Calculations on the (110) surface of SrSn2Se3 (Pmc21) (11.3 Å film) with HSE06 yield an electron affinity of 3.13 eV.
With HISS, we obtain for the (001) surface of MgSnSi2O6 (C2/c) (5.1 Å film) an electron affinity of 1.94 eV.
Calculations on the (100) surface of Cd3Zn2S3Se2 (Imm2) (4.0 Å film) with HSE06 yield an electron affinity of 3.31 eV.
With LDA, we obtain for the (11-20) surface of RbIrTe2 (R-3m) (10.3 Å film) an electron affinity of 3.37 eV.